epidote (Ca2FeAl2Si3O12(OH)): theory against experiment

Density
- measured: 3.4 g/cm³ (epidote)
- measured: 3.44 g/cm³ (epidote)
- measured: 3.42 g/cm³ (epidote)
- measured: 3.43 g/cm³ (epidote)
- calculated, r2SCAN+U: 3.48 g/cm³

Formation energy
- measured: -6460 kJ/mol, or -3.0434 eV/atom (formation enthalpy, epidote, 298 K, ordered)
- measured: -6462 kJ/mol, or -3.0442 eV/atom (formation enthalpy, epidote, 298 K, equilibrium octahedral order/disorder state)
- measured: -6460 kJ/mol, or -3.0434 eV/atom (formation enthalpy, epidote, 298 K)
- measured: -6461.9 kJ/mol, or -3.0442 eV/atom (formation enthalpy, epidote, 298.15 K)
- calculated, r2SCAN+U: -3.018 eV/atom